| compound | symmetry | system | theory | result |
|---|---|---|---|---|
| LaYCu2O4 | No. 164 | - | DFT-PBEsol | mean atomic volume 16 A^3/atom |
| W2MoCo3 | Pmm2 | -2.4% biaxial strain in the (010) plane | HISS | calculated electronic band gap 0.0 eV |